Simulation summary

Within r2SCAN+rVV10, CsRh2P2 in I4/mmm (wavelength: 633, thickness: 10) is found to have a chroma in the L*a*b* color space of 9, a solar absorptance of a flat surface of 62 %, a visible light transmittance of a film 10 nm thick of 43 %, a width of the photon-energy interval showing hyperbolic behaviour of 0.26 eV and a 633 nm reflectivity contrast between light polarizations of 2 points. Within r2SCAN+rVV10, orthorhombic InAl₂As₃ in Imm2, #44 is found to have a decomposition energy (negative if stable) of 4 meV/atom. rhombohedral LiSnSb in R3m, #160 was studied in PBEsol, Reuss's bound at 300 K, where its Reuss-averaged bulk modulus at 300 K (PBEsol) equals 23 GPa. Within r²SCAN, tetragonal LaLuPd₂Si₆ in P4mm, #99 is found to have a magnetic moment of 0.00 μB per atom.